{"compound": "Y₆AsPS₄", "space_group": "C2/m, No. 12", "method": "PET-OMat-S (machine-learned potential)", "transverse speed of sound in a polycrystal [km/s]": 3.096, "elastic Debye temperature [K]": 366.1}
{"compound": "B₃AlP₂Sb₂", "space_group": "P3m1, No. 156", "method": "HISS", "transverse speed of sound in a polycrystal [km/s]": 4.517, "elastic Debye temperature [K]": 579.7}
{"compound": "Ba₂CaSnSe₃S", "space_group": "Pm, No. 6", "method": "PET-MAD-S 1.6 (machine-learned potential)", "transverse speed of sound in a polycrystal [km/s]": 2.330, "elastic Debye temperature [K]": 245.8}
{"compound": "Hf₂ZrTe₃H₆", "space_group": "Cm, No. 8", "method": "r²SCAN", "transverse speed of sound in a polycrystal [km/s]": 2.728, "elastic Debye temperature [K]": 373.4}